Computed values

crystal & symmetry & system & theory & result \\
\hline
barium manganese oxide (Ba2MnO4) & I4/mmm & - & PBEsol & highest spin moment of any atom 2.551 Bohr magnetons \\
thallium cobalt chloride (TlCoCl3) & P63/mmc & ↑↑↓↓ spin order & MS-B86bl & highest spin moment of any atom 2.577 Bohr magnetons; energy relative to the state initialized with parallel spins -31.48 meV per Co atom \\